With HSE06 hybrid DFT, we obtain for a neutral N vacancy (site 5 of 7) in Ga4Al3N7 (space group Cm) (28-atom cell) a computed widest band gap in the vicinity of the Fermi level of 2.697 eV and a computed energy gap between occupied and unoccupied states of 0.000 eV.

Calculations on a neutral Pt self-interstitial in Al6CuPt3 (space group P3m1) (periodic cell with 40 atoms) with r2SCAN meta-GGA yield a maximum host-atom displacement of 2.926 Å.

With vdW-DF-cx, we obtain for a thin (001)-oriented layer of Zn4Cu2Y3 (film thickness ~8 Å, plane indexed on the ordered lattice, Lu replacing the outermost Y atoms) a DOS within ~0.2 eV of EF of 0.894 states/eV per atom.

Calculations on Se replacing P in MnBaP (space group P4/nmm) (1 in every 8 substituted) with r2SCAN meta-GGA yield a DOS within ~0.4 eV of EF of 0.582 states/eV per atom, a spin polarization near EF of -26.17 %, a net spin magnetisation per cell of 13.86 μB and a maximum atom-resolved spin moment of 2.100 μB.

With r2SCAN+rVV10, we obtain for WAl7Co8 (space group I4/mmm) (closely spaced dopants) (remark: doubtful: it includes the strain energy of another functional's geometry) a pair interaction energy (negative = attractive) of -0.300 eV.

Calculations on the CuZr4Se4S4(001) surface (space group F-43m) (thickness t = 15.6 Å) with r2SCAN+SOC yield a work function Φ of 4.58 eV.

With r2SCAN meta-GGA, we obtain for a neutral Ga-on-Ir antisite (site 3 of 3) in Ca2Ir4ZnGa3 (space group P-4m2) (30-atom cell, from the pure elements) (remark: doubtful: it includes the strain energy of another functional's geometry) an energy of formation of 0.68 eV.

Calculations on the InAgTi(100) surface (space group C2/m) (thickness t = 7.1 Å) with PET-OMat-S (machine-learned potential) yield a γ_surf of 1.07 J m-2.

With r2SCAN meta-GGA, we obtain for a neutral Pt monovacancy (next to 8 Pt and 4 Zr) in Pt6VZr (space group P4/mmm) (periodic cell with 32 atoms) a DOS within ~0.4 eV of EF of 0.588 states/eV per atom, a spin polarization near EF of 43.85 % and a maximum atom-resolved spin moment of 1.836 μB.

Calculations on the AgYSe2(001) surface (space group P2_12_12_1) (thickness t = 20.4 Å) with EV93 yield an E_vac − E_CBM of 3.92 eV.

Calculations on a neutral Cd self-interstitial in SnHfCd4O8 (space group P2/m) (28-atom supercell, referenced to the pure elements) with r2SCAN meta-GGA (remark: doubtful) yield an energy of formation of 4.47 eV.

With DFT (PBEsol), we obtain for Ga substituting for Zn (site 2 of 4) in Mg3AuZn8 (space group R3m) (3.12% Ga) a DOS within ~0.4 eV of EF of 0.269 states/eV per atom.

With MACE-MPA-0+D3(BJ) (machine-learned potential), we obtain for Li4H16As3PC4O12 (space group P1) a formation energy per atom of -1.16 eV per atom.

Calculations on the Mg3S2Se(010) surface (space group Immm) (thickness t = 10.6 Å) with HSE06 hybrid DFT yield a γ_surf of 0.39 J m-2.

Calculations on the Al3Cu2PtZr3(10-10) surface (space group P-62m) (thickness t = 5.7 Å) with r2SCAN meta-GGA yield a ⟨dNN⟩ of 2.529 Å, a film thickness t from the outermost nuclear positions of 4.470 Å and a shortest interatomic distance d_min of 2.421 Å.

With HSE06 hybrid DFT, we obtain for Ga2Al2B2AsP5 (space group C2) a P–neighbour distance averaged over the 4 closest atoms of 2.233 Å and an As–neighbour distance averaged over the 4 closest atoms of 2.372 Å.

Calculations on a neutral P self-interstitial in CaCsP (space group P4/nmm) (periodic cell with 48 atoms) with DD-r2SCANH yield a computed energy gap between occupied and unoccupied states of 1.360 eV, a net spin magnetisation per cell of 1 μB and a maximum atom-resolved spin moment of 0.212 μB.

Calculations on the (100) surface of UO3 (space group P212121) (10.4 Å film) with DFT (PBEsol) yield a γ_surf of 0.70 J m-2.

Calculations on Ge (space group I4/mmm) with HSE06 hybrid DFT yield a DOS within ~0.4 eV of EF of 0.452 states/eV per atom.

Calculations on Si substituting for Sb in Pd2InSb (space group P-6m2) (1 in 8) with HSEsol yield a DOS within ~0.4 eV of EF of 0.382 states/eV per atom.

With r2SCAN meta-GGA, we obtain for a neutral S monovacancy (next to 3 Li, 2 Mn and 1 Sc) in MnScLi2S4 (space group P2/m) (periodic cell with 32 atoms) a mean radial displacement of the defect's first coordination shell (positive outward) of 0.226 Å and a maximum host-atom displacement of 0.353 Å.

With optB88-vdW, we obtain for Zr4N3 (space group Cmmm) a DOS within ~0.4 eV of EF of 0.411 states/eV per atom.

With HSE06 hybrid DFT, we obtain for RuAl3 (space group P42/mnm) (remark: doubtful: two programs disagree under PBEsol) a RI at 589 nm of 4.356 and an absorption index k at 589 nm of 1.187.

With r2SCAN meta-GGA, we obtain for Au substituting for Cu in Ti3Co2Cu3 (space group P-62m) (1 in 9) a DOS within ~0.4 eV of EF of 0.622 states/eV per atom.